Calculated properties

At the transition-state theory on ωB97M(2)//PBE0-D3(BJ) level, the gas-phase reaction Ti(NEtMe)(OMe)3 → TiH(OMe)3 + MeN=CHMe (remark: not checked against measurements) shows a base-10 logarithm of the high-pressure limiting rate constant (in s⁻¹) at 200 °C of -7.3, a base-10 logarithm of the high-pressure limiting rate constant (in s⁻¹) at 300 °C of -3.8 and a base-10 logarithm of the high-pressure limiting rate constant (in s⁻¹) at 400 °C of -1.3.
At the transition-state theory on r2SCAN-D4//PBE0-D3(BJ) level, the gas-phase reaction GaMe2(iPr) → GaHMe2 + propene (remark: not checked against measurements) shows a base-10 logarithm of the high-pressure limiting rate constant (in s⁻¹) at 200 °C of -2.2, a base-10 logarithm of the high-pressure limiting rate constant (in s⁻¹) at 300 °C of 0.4 and a base-10 logarithm of the high-pressure limiting rate constant (in s⁻¹) at 400 °C of 2.3.
According to transition-state theory on r2SCAN-D4//PBE0-D3(BJ), the gas-phase reaction V(NEt2)4 → VH(NEt2)3 + EtN=CHMe (remark: not checked against measurements) has a base-10 logarithm of the high-pressure limiting rate constant (in s⁻¹) at 200 °C of -9.2, a base-10 logarithm of the high-pressure limiting rate constant (in s⁻¹) at 300 °C of -5.3 and a base-10 logarithm of the high-pressure limiting rate constant (in s⁻¹) at 400 °C of -2.6.
According to transition-state theory on ωB97M-V//PBE0-D3(BJ), the gas-phase reaction ZnH(CF3) → Zn + CHF3 (remark: not checked against measurements; the program warned about an electronic state) has a base-10 logarithm of the high-pressure limiting rate constant (in s⁻¹) at 200 °C of -21.0, a base-10 logarithm of the high-pressure limiting rate constant (in s⁻¹) at 300 °C of -14.8 and a base-10 logarithm of the high-pressure limiting rate constant (in s⁻¹) at 400 °C of -10.5.
At the transition-state theory on ωB97M-V//PBE0-D3(BJ) level, the gas-phase reaction SiHCl3 → SiCl2 + HCl (remark: not checked against measurements) shows a base-10 logarithm of the high-pressure limiting rate constant (in s⁻¹) at 200 °C of -18.0, a base-10 logarithm of the high-pressure limiting rate constant (in s⁻¹) at 300 °C of -12.3 and a base-10 logarithm of the high-pressure limiting rate constant (in s⁻¹) at 400 °C of -8.4.
At the transition-state theory on r2SCAN-D4//ωB97M-V level, the gas-phase reaction Ta(OtBu)5 → Ta(OH)(OtBu)4 + Me2C=CH2 (remark: not checked against measurements) shows a base-10 logarithm of the high-pressure limiting rate constant (in s⁻¹) at 200 °C of -7.1, a base-10 logarithm of the high-pressure limiting rate constant (in s⁻¹) at 300 °C of -3.5 and a base-10 logarithm of the high-pressure limiting rate constant (in s⁻¹) at 400 °C of -0.9.
At the transition-state theory on ωB97M(2)//PBE0-D3(BJ) level, the gas-phase reaction Te(NEtMe)2 → Te(NHMe)(NEtMe) + C2H4 (remark: not checked against measurements) shows a base-10 logarithm of the high-pressure limiting rate constant (in s⁻¹) at 200 °C of -16.6, a base-10 logarithm of the high-pressure limiting rate constant (in s⁻¹) at 300 °C of -11.4 and a base-10 logarithm of the high-pressure limiting rate constant (in s⁻¹) at 400 °C of -7.7.
According to transition-state theory on ωB97M(2)//PBE0-D3(BJ), the gas-phase reaction GaMe2(OtBu) → GaMe2(OH) + Me2C=CH2 (remark: not checked against measurements) has a base-10 logarithm of the high-pressure limiting rate constant (in s⁻¹) at 200 °C of -14.1, a base-10 logarithm of the high-pressure limiting rate constant (in s⁻¹) at 300 °C of -9.2 and a base-10 logarithm of the high-pressure limiting rate constant (in s⁻¹) at 400 °C of -5.8.